DFT results

Task: estimate the DFT-r2SCAN result for the 193Ir Mössbauer spectrum of Sc4IrZn2Al [R-3m].
Answer: isomer shift at Ir nuclei with respect to a metallic Ir absorber 2.11 mm/s

Q: What does DFT-r2SCAN give for WRh6Sb [P4/mmm, #123]?
A: The Fermi-level density of states is 0.44 per eV per atom.

Q: What does DFT-r2SCAN give for Hf4ON [P21/c, #14]?
A: The cell volume per atom is 15.3 A^3/atom.

Task: estimate the DFT-r2SCAN result for Sc2CoZn [P4/mmm].
Answer: avg. Im ε_inter for λ from 800 to 2500 nm 25

Task: estimate the r²SCAN+rVV10 result for MgSnSb [Cm, #8].
Answer: first-neighbor distance r(Mg–Sb) 2.79 Å and first-neighbor distance r(Sn–Sb) 2.82 Å

Q: What does DFT-r2SCAN give for CoCr2Se3S [Cm]?
A: The shear modulus of elasticity is 43.6 GPa, the E is 108 GPa, the Poisson's coefficient ν is 0.24, the density is 5.58 g/cm^3, the bulk modulus B is 66.6 GPa and the universal elastic anisotropy index is 0.46.

Task: estimate the r²SCAN with spin–orbit coupling result for K2BaCeBr8 [Pmmm, #47].
Answer: valence-band spin splitting 0.00 meV, linear-in-k valence-band spin-splitting parameter 0.00 eV Å, conduction-band spin splitting Δc 0.00 meV and CB spin-splitting coefficient α 0.00 eV Å

Task: estimate the DFT-r2SCAN result for Heusler YCu2In.
Answer: Bader volume averaged over Y sites 14.9 Å^3, Bader volume averaged over Cu sites 17.6 Å^3 and Bader volume averaged over In sites 21.7 Å^3